Calculations on an O self-interstitial (O<sub>i</sub>) in wurtzite cobaltous oxide (space group P6<sub>3</sub>mc) with r2SCAN+U yield a binding energy of a single interstitial O atom of -0.96 eV, a change in cell volume induced by one extra oxygen atom of 0.9 Å^3, a ΔM<sub>tot</sub> of the cell on adding one O atom of 2 Bohr magnetons and a magnitude of ΔV on incorporation of one O atom of 0.9 Å^3.
Calculations on an O self-interstitial (O<sub>i</sub>) in Ba<sub>4</sub>La<sub>2</sub>Cu<sub>5</sub>TaO<sub>14</sub> (space group P4/mbm) with r²SCAN yield a binding energy of a single interstitial O atom of 1.18 eV, a change in cell volume induced by one extra oxygen atom of -0.3 Å^3, a ΔM<sub>tot</sub> of the cell on adding one O atom of 0.00 Bohr magnetons and a magnitude of ΔV on incorporation of one O atom of 0.3 Å^3.
Calculations on an O interstitial defect (O<sub>i</sub>) in Ti<sub>5</sub>Sb<sub>6</sub> (space group P-31c) with r²SCAN yield a binding energy of a single interstitial O atom of 2.40 eV, a change in cell volume induced by one extra oxygen atom of 5.0 Å^3 and a ΔM<sub>tot</sub> of the cell on adding one O atom of 0.00 Bohr magnetons.
Calculations on an O self-interstitial (O<sub>i</sub>) in Rb<sub>2</sub>Ba<sub>22</sub>Si<sub>8</sub>O<sub>39</sub> (space group P2/m) with r²SCAN yield a binding energy of a single interstitial O atom of 0.20 eV, a change in cell volume induced by one extra oxygen atom of 13.2 Å^3 and a ΔM<sub>tot</sub> of the cell on adding one O atom of 0.00 Bohr magnetons.
Calculations on interstitial O in Sr6Mn2Fe2O13 (space group Cmmm) with r2SCAN+U yield a binding energy of a single interstitial O atom of 0.55 eV, a change in cell volume induced by one extra oxygen atom of -3.3 Å^3, a ΔM<sub>tot</sub> of the cell on adding one O atom of 0.00 Bohr magnetons and a magnitude of ΔV on incorporation of one O atom of 3.3 Å^3.
With r²SCAN, we obtain for interstitial O in Nb20Co3Pt6Al (space group P2/m) a binding energy of a single interstitial O atom of 3.49 eV, a change in cell volume induced by one extra oxygen atom of 6.4 Å^3 and a ΔM<sub>tot</sub> of the cell on adding one O atom of 0.18 Bohr magnetons.
Calculations on an O self-interstitial (O<sub>i</sub>) in La<sub>4</sub>YON<sub>4</sub> (space group C2/m) with r2SCAN+rVV10 yield a binding energy of a single interstitial O atom of 3.46 eV, a change in cell volume induced by one extra oxygen atom of 14.6 Å^3 and a ΔM<sub>tot</sub> of the cell on adding one O atom of 0.00 Bohr magnetons.
Calculations on an O interstitial defect (O<sub>i</sub>) in Nb<sub>5</sub>MoSb<sub>2</sub> (space group P4<sub>2</sub>/nnm) with r²SCAN yield a binding energy of a single interstitial O atom of 1.90 eV and a change in cell volume induced by one extra oxygen atom of 11.4 Å^3.